ZrS3 [P21/m] by r2SCAN+rVV10 => crystal density 3.72 g/cm3, formation energy ΔEcp relative to the most competing phases -92 meV/atom, cohesive energy of the solid 5.24 eV atom⁻¹ [lab value: density = 3.66 g/cm³ (monoclinic, 298 K)]